Computed values

With ωB97M-V/SMD//B3LYP-D4 with no outer waters, we obtain for aqueous [Co(C2H2O2S)(H2O)4] (octahedral, quartet, ligand bound by 1 carboxyl O and 1 thiol S; ligand, in any protonation state: thioglycolate) a Wiberg bond order of the Co–O(carboxyl) bond of 0.19, a Wiberg bond order from Co to the ligand's thiol S of 0.43, a min. Co–O(aqua) Wiberg bond order (WBO) of 0.12 and a max Wiberg BO for Co–aqua bonds of 0.13.
Calculations on aqueous [Co(C3H2O4)(H2O)4]⁺ (octahedral, singlet, ligand bound by 2 carboxyl O; ligand, in any protonation state: malonate) with ωB97M-V/SMD//B3LYP-D4 with no outer waters yield a Wiberg bond order of the Co–O(carboxyl) bond of 0.47, a min. Co–O(aqua) Wiberg bond order (WBO) of 0.28 and a max Wiberg BO for Co–aqua bonds of 0.34.
Calculations on [Co(C2H3O3)(H2O)4]+ (solvent: water) (octahedral, quartet, ligand bound by 1 alcohol OH and 1 carboxyl O, protonated at coordinated alcohol O; ligand, in any protonation state: glycolate) with ωB97M-V/SMD//B3LYP-D4 with no outer waters yield a Wiberg bond order of the Co–O(carboxyl) bond of 0.21, a Wiberg bond order from Co to the ligand's alcohol OH of 0.14, a min. Co–O(aqua) Wiberg bond order (WBO) of 0.15 and a max Wiberg BO for Co–aqua bonds of 0.16.